Computed values

La5Ni2As (I4/mcm)
functional: r2SCAN meta-GGA
mean Bader charge (La): 0.98 e
mean Bader charge (Ni): -1.53 e
mean Bader charge (As): -1.81 e

Zr3Pd4Bi4 (I-42m)
functional: r2SCAN meta-GGA
nearest neighbours (Zr–Pd): 2.71 Å
nearest neighbours (Pd–Bi): 2.77 Å

Mg3Au2Ga4 (C2/m)
functional: r2SCAN meta-GGA
states at the Fermi level per eV per atom of its element (Au 5d): 0.062
states at the Fermi level per eV per atom of its element (Ga 4s): 0.046
states at the Fermi level per eV per atom of its element (Ga 4p): 0.43

PdSbO4 (I4_1md)
functional: r2SCAN meta-GGA
nearest neighbours (Sb–O): 1.98 Å
nearest neighbours (Pd–O): 2.03 Å

SrCu2Al (P6_3/mmc)
functional: r2SCAN meta-GGA
volume: 21.1 Å³/atom

Cu7PSe6 (Pna2_1)
functional: r2SCAN meta-GGA
electron mass (along b): 0.44 m_e
electron mass (along c): 0.61 m_e
electron mass (along a): 0.68 m_e

Rb3Ti2Cl9 (Cmc2_1)
functional: HSE06 hybrid DFT
theoretical band gap: 2.47 eV

Hf3Ru3GeAs2 (P-62m)
functional: r2SCAN meta-GGA
electrons per atom (filled shells, Hf 5d): 3.1
band centre from the Fermi level (filled shells, Hf 5d): -3.34 eV
electrons per atom (filled shells, Ru 4d): 7.4
band centre from the Fermi level (filled shells, Ru 4d): -2.85 eV
electrons per atom (filled shells, Ge 4s): 1.3
band centre from the Fermi level (filled shells, Ge 4s): -10.29 eV

Ba2AuO2Br (R-3m)
functional: r2SCAN+rVV10 shifted to the HSE06 gap
refractive index at long wavelengths: 1.92
electronic permittivity: 3.70
refractive index at 589 nm: 1.98
birefringence at long wavelengths: 0.013
birefringence at 589 nm: 0.012
Abbe number: 23

CaAu6Zn6 (Immm)
functional: r2SCAN meta-GGA
bulk modulus: 109 GPa

Zr2TiAs2 (P4/mbm)
functional: r2SCAN meta-GGA
colour CIELAB (L*): 73
colour CIELAB (a*): 1
colour CIELAB (b*): -1
colour CIELAB (C*): 2

YScCr2O8 (F222)
functional: r2SCAN+U
magnetisation: 0.16 T

LaIrGe (P2_13)
functional: r2SCAN meta-GGA
states at the Fermi level per eV per atom of its element (La 5d): 0.30
states at the Fermi level per eV per atom of its element (La 4f): 0.040
states at the Fermi level per eV per atom of its element (Ir 5d): 0.22
states at the Fermi level per eV per atom of its element (Ge 4s): 0.012
states at the Fermi level per eV per atom of its element (Ge 4p): 0.20

Zr4C2Sb (Cmcm)
functional: r2SCAN meta-GGA
interband ε2 (0.5 eV): 39
interband ε2 (0.75 eV): 34
interband ε2 (1 eV): 33
interband ε2 (1.25 eV): 25
interband ε2 (1.5 eV): 21
interband ε2 (2 eV): 13

Li2AgBiI6 (R3)
functional: r2SCAN+rVV10
mean Bader charge (Li): 0.91 e
mean Bader charge (Ag): 0.42 e
mean Bader charge (Bi): 1.19 e
mean Bader charge (I): -0.57 e

Gd2Si2O7 (P4_12_12)
functional: r2SCAN meta-GGA
electrons per atom (filled shells, O 2p): 5.0
band centre from the valence band top (filled shells, O 2p): -2.22 eV

C6H24F6N2O2Sn (C2/m)
functional: r2SCAN+rVV10
electron mass (along b): 0.93 m_e
electron mass (at 26° from the normal to the ab plane): 1.1 m_e
electron mass (at 6° from [10−1]): 1.4 m_e

Ba3EuPa2O9 (C2)
functional: r2SCAN meta-GGA
mean Bader basin volume (Ba): 24.8 Å³
mean Bader basin volume (Eu): 17.4 Å³
mean Bader basin volume (Pa): 15.7 Å³
mean Bader basin volume (O): 15.4 Å³

Na2Cu(OH)4 (Pna21)
functional: r2SCAN meta-GGA
effective density of valence states at 300 K: 1.2e+20 per cm³
distance to the next valence band of its spin: 0.00 eV
distance to the valence top of the other spin: 0.70 eV

C14H17NO3 (P-1)
functional: r2SCAN+rVV10
mean Bader basin volume (C): 9.3 Å³
mean Bader basin volume (H): 5.8 Å³
mean Bader basin volume (O): 17.6 Å³
mean Bader basin volume (N): 12.7 Å³

Li3SbS4 (I-42m)
functional: r2SCAN meta-GGA
mean Bader charge (Li): 0.89 e
mean Bader charge (Sb): 1.70 e
mean Bader charge (S): -1.09 e

Y4BiPSe2 (P2/m)
functional: r2SCAN+rVV10
colour CIELAB (L*): 58
colour CIELAB (a*): 0.00
colour CIELAB (b*): -5
colour CIELAB (C*): 5

Nb2MnRu (P4/mmm)
functional: r2SCAN meta-GGA
volume: 15.0 Å³/atom

CsHg3F9 (P6/mmm)
functional: r2SCAN meta-GGA
width of hyperbolic range: 0.51 eV
mean interband ε2 from 800 to 2500 nm: 2.3